Crystal; Symmetry; Case; Theory; Remark; Result
MnTeMoO6; -; neutral Mo vacancy in a sheet, 36-atom cell; GGA-PBEsol; doubtful; ionization energy 5.32 eV
HfTiN2; P63/mmc; (11-20)-oriented surface, film thickness 4.6 Å; HSE12; -; work function 3.32 eV
AuO; C2/c; (001) surface, 5.1 Å film; r²SCAN; -; surface energy 1.14 J m-2
Ge2Si3C3; Amm2; -; GGA-PBEsol; -; DOS within ~0.4 eV of EF 0.121 states/eV per atom